Within rVV10, the neutral point defect W_Se (site 1 of 7) in TaW3SSe7 [Cm, monoclinic] (supercell size: 24 atoms) is found to have an average DOS within approximately ±0.4 eV of the Fermi level of 0.437 states/eV per atom.

Within HSE06, the neutral point defect Vac_In in Zr2TiIn [P4/mmm, tetragonal] (supercell size: 32 atoms) is found to have an average DOS within approximately ±0.4 eV of the Fermi level of 0.847 states/eV per atom.